First-principles data

rhombohedral Ca2BiSbO6 [R-3] by HSE06 => calculated minimum direct band gap 4.23 eV, calculated band gap with SOC 3.40 eV, calculated direct gap E_g,dir with spin-orbit coupling included 3.87 eV
orthorhombic AgPdPt2O6 [Cmmm] by r²SCAN => shear modulus μ 59.9 GPa, tensile modulus 164 GPa, Poisson's ratio 0.37, D_calc 9.98 g/cm³, B 206 GPa, universal elastic anisotropy (A_U) 2.2
orthorhombic Ta3GaN [Cmcm] by r²SCAN => D(E_F) 0.38 per eV per atom
triclinic C12H10CuN6O3 [P-1] by r2SCAN+rVV10 => electron effective mass at 10° from the c axis 21 m_0
Sc6CuSb2 [P-62m] by r²SCAN => bulk modulus 75 GPa
trigonal AcAlIO6 [P312] by r²SCAN => interband contribution to ε_2 at 3 eV 0.32, interband contribution to ε_2 at 5 eV 0.30
thiospinel CuHf2S4 by r²SCAN => shear modulus μ 37.1 GPa, tensile modulus 98.8 GPa, Poisson's ratio 0.33, D_calc 6.63 g/cm³, B 98.6 GPa, universal elastic anisotropy (A_U) 0.04
Ni2RuAl3 [P4/mmm] by r²SCAN (remark: metallic, and in good metals electrons carry most of the heat) => carrier thermal conductivity at 300 K according to the Wiedemann–Franz law 81 W m-1 K-1, bulk/shear modulus ratio 1.74, compressional wave velocity 7.02 km s⁻¹, transverse elastic wave velocity v_t 4.00 km s⁻¹, average acoustic velocity 4.45 km s⁻¹, Debye temp. 573 K, minimum lattice thermal conductivity 1.6 W m-1 K-1